With HSE06 on r²SCAN geometries, we obtain for a Zn atom (neighbours O at 1.89, 1.93, 1.94 and 2.19 Å; nearest metal Ga at 2.77 Å; 2.83 Å from the defect) at an O vacancy (charge +2; the missing O was bonded to 1 In, 2 Ga and 1 Zn; nearest metals Ga at 2.1 Å, Ga at 2.2 Å, In at 2.5 Å, Zn at 2.8 Å and Ga at 3.7 Å) in InGaZnO4 (amorphous, low density, 5.53 g/cm³) (remark: such values missed their lab check; a learned potential made the glass) a ⁶⁷Zn quadrupole coupling constant (C_Q) of 33.1 MHz and an asymmetry η_Q of the quadrupole coupling tensor of 0.51.